Simulation summary

Within HSE03, the Ti-Cu-Ag compound Ti₂CuAg₃ (P6̄m2) ((112̄0) biaxial strain, ε = +1.5%) is found to have a calculated electronic band gap of 0.00 eV.
Within DFT (PBEsol), the lanthanum thallium selenide LaTlSe₂ (R3̄m) is found to have a calculated electronic band gap of 1.45 eV.
Within optB88-vdW, the Co-Ni-Ag-Ir compound CoNiAgIr (Pmm2) (keeping the CoNiAgCu lattice) is found to have a calculated electronic band gap of 0.00 eV.
Within hybrid DFT (HSE06), the copper silver silicide Cu₅AgSi (P4/mmm) is found to have a calculated electronic band gap of 0.00 eV.